Calculated properties

According to r2SCAN, ThU$_{3}$S$_{4}$ in Cmmm has a density of states at the Fermi energy including spin-orbit interaction of 0.57 per eV per atom.
According to r²SCAN+U, MnCrF4 in P21/c has a hydrostatic pressure coefficient of the energy gap of -37.3 meV/GPa, a calculated dE_g/d ln V of 2.99 eV, a calculated hydrostatic deformation potential of the lowest direct gap (dE/d ln V) of 2.81 eV, a logarithmic derivative of the magnetic moment with respect to volume of 0.07 and a B of 80.3 GPa.
According to r²SCAN+rVV10, Hg$_{3}$PaSe$_{2}$Br$_{6}$ in C2/m has a closest Hg–Se contact distance of 2.51 Å and a closest Pa–Br contact distance of 2.70 Å.
At the r2SCAN level, Ag$_{2}$CdSiTeS$_{3}$ in Cm shows a compression modulus of 52 GPa.